Simulation summary

ordered Mg₀.₇₅Zn₀.₂₅O (space group No. 12), +0.75% biaxial strain in the (100) plane | rigid-ion Morse (force field) | E_strain: 1.147 meV atom⁻¹ | avg. in-plane stress (+ = tension): 2.578 GPa
Ba₄SiGeS₄Se₄ (space group No. 6), -1.5% uniaxial strain along [010] | r²SCAN+D3(BJ)-ATM | E_strain: 1.271 meV atom⁻¹ | uniaxial stress (tension positive): -0.966 GPa
Pt₂P₃N (space group No. 4), -4.5% uniaxial strain along [010] | MACE-MPA-0 (machine-learned potential) | E_strain: 19.04 meV atom⁻¹ | uniaxial stress (tension positive): -9.558 GPa
AcScTeO₆ (space group No. 149), -1% uniaxial strain along [0001] | MACE-MPA-0+D3(BJ) (machine-learned potential) | E_strain: 0.529 meV atom⁻¹ | uniaxial stress (tension positive): -1.149 GPa
B1 ZnO, +0.75% uniaxial strain along [001] | PET-OMat-S+D3(BJ) (machine-learned potential) | E_strain: 0.186 meV atom⁻¹ | uniaxial stress (tension positive): 0.846 GPa
3R-WS₂, +2.4% uniaxial strain along [11-20] | GFN1-xTB (tight binding) (remark: doubtful: it relaxed to a cell whose proportions differ from the given one's by over 8%) | E_strain: 5.569 meV atom⁻¹ | uniaxial stress (tension positive): 4.255 GPa
TlPF₆ (space group No. 166), +0.8% biaxial strain in the (0001) plane | r²SCAN | E_strain: 0.263 meV atom⁻¹ | avg. in-plane stress (+ = tension): 0.351 GPa
PbSe2 (space group I4/mcm), -0.75% biaxial strain in the (001) plane | PET-MAD-S 1.6 (machine-learned potential) | E_strain: 0.878 meV atom⁻¹ | avg. in-plane stress (+ = tension): -0.673 GPa
Ca₂AuGa₃ (space group No. 8), -2.4% uniaxial strain along [001], other dimensions held | MACE-MPA-0 (machine-learned potential) | E_strain: 2.958 meV atom⁻¹ | uniaxial stress (tension positive): -1.861 GPa
V₂In (space group No. 139), -3% biaxial strain in the (001) plane | r²SCAN (remark: doubtful) | E_strain: 26.81 meV atom⁻¹
orthorhombic perovskite KNbO₃, -1.6% biaxial strain in the (010) plane | r²SCAN | E_strain: 7.332 meV atom⁻¹ | avg. in-plane stress (+ = tension): -5.793 GPa
KTaO₃ (space group No. 221), +1.8% shear strain between [001] and [110] | SevenNet-0 (machine-learned potential) | E_strain: 1.163 meV atom⁻¹ | shear stress component: 1.589 GPa
GaN, +2.4% uniaxial strain along [11-20] | PBEsol | E_strain: 5.563 meV atom⁻¹ | uniaxial stress (tension positive): 6.554 GPa
BSi₂As (space group No. 122), +0.75% biaxial strain in the (001) plane | PET-MAD-S 1.6+D3(BJ) (machine-learned potential) | E_strain: 1.038 meV atom⁻¹ | avg. in-plane stress (+ = tension): 1.393 GPa
zinc-blende AlP (space group F-43m), +3% biaxial strain in the (111) plane, other dimensions held | PET-OMAD-S (machine-learned potential) | E_strain: 22.04 meV atom⁻¹ | avg. in-plane stress (+ = tension): 5.404 GPa
BiSb₃O₈ (space group No. 5), +3% biaxial strain in the (001) plane | PBEsol | E_strain: 15.47 meV atom⁻¹ | avg. in-plane stress (+ = tension): 6.129 GPa
Ti₂PtNiGe₂ (space group No. 160), +2% uniaxial strain along [0001] | SevenNet-l3i5 (machine-learned potential) | E_strain: 2.908 meV atom⁻¹ | uniaxial stress (tension positive): 2.860 GPa
W₂SeS₂Te (space group No. 8), +1% uniaxial strain along [001] | rVV10 | E_strain: 1.100 meV atom⁻¹ | uniaxial stress (tension positive): 1.637 GPa
SrSnO3 (space group Cmcm), -1.6% uniaxial strain along [100] | CHGNet 0.3.0+D3(BJ) (machine-learned potential) | E_strain: 2.253 meV atom⁻¹ | uniaxial stress (tension positive): -3.491 GPa
tetragonal SrC2 (space group I4/mmm), +0.5% biaxial strain in the (100) plane | r²SCAN | E_strain: 0.368 meV atom⁻¹ | avg. in-plane stress (+ = tension): 0.682 GPa
In₄GaP₃As₂ (space group No. 160), +3% uniaxial strain along [11-20], other dimensions held | PBEsol | E_strain: 7.415 meV atom⁻¹ | uniaxial stress (tension positive): 3.047 GPa
MgHg₂ZnSe₄ (space group No. 160), +2.4% uniaxial strain along [0001] | PBEsol | E_strain: 2.998 meV atom⁻¹ | uniaxial stress (tension positive): 1.545 GPa
BeZnTe₂ (space group No. 160), +3% biaxial strain in the (0001) plane | r²SCAN | E_strain: 15.89 meV atom⁻¹ | avg. in-plane stress (+ = tension): 3.188 GPa
M'-type LuTaO₄, -1.2% biaxial strain in the (100) plane | r²SCAN | E_strain: 2.944 meV atom⁻¹ | avg. in-plane stress (+ = tension): -3.424 GPa
wurtzite GaP, +1.6% uniaxial strain along [11-20], other dimensions held | MS1 | E_strain: 3.436 meV atom⁻¹ | uniaxial stress (tension positive): 3.041 GPa
MoPt2-type VPt₂, +2% biaxial strain in the (001) plane, other dimensions held | PET-MAD-S 1.6 (machine-learned potential) | E_strain: 17.70 meV atom⁻¹ | avg. in-plane stress (+ = tension): 9.388 GPa
MgZn2S3 (space group I-4m2), +0.75% shear strain between [001] and [110] | MS0 (remark: doubtful: the cell isn't fully relaxed) | E_strain: 0.103 meV atom⁻¹ | shear stress component: 0.342 GPa
ordered Ge₀.₂₅Si₀.₇₅ (space group No. 115), +2.4% uniaxial strain along [100] | r²SCAN-L | E_strain: 6.106 meV atom⁻¹ | uniaxial stress (tension positive): 3.781 GPa
InScAl₃N₅ (space group No. 160), +2.4% uniaxial strain along [0001] | r²SCAN+D3(BJ)+SOC | E_strain: 7.426 meV atom⁻¹ | uniaxial stress (tension positive): 8.232 GPa
rhombohedral Al4C3 (space group R-3m), -2% biaxial strain in the (10-10) plane | r²SCAN | E_strain: 11.39 meV atom⁻¹ | avg. in-plane stress (+ = tension): -8.184 GPa
Be₄SO₃ (space group No. 38), +2% biaxial strain in the (001) plane, other dimensions held | r²SCAN+D3(BJ) | E_strain: 8.285 meV atom⁻¹ | avg. in-plane stress (+ = tension): 7.276 GPa
BeZn₃Te₄ (space group No. 121), +1% biaxial strain in the (001) plane | PET-OMAD-S+D3(BJ) (machine-learned potential) | E_strain: 1.173 meV atom⁻¹ | avg. in-plane stress (+ = tension): 0.723 GPa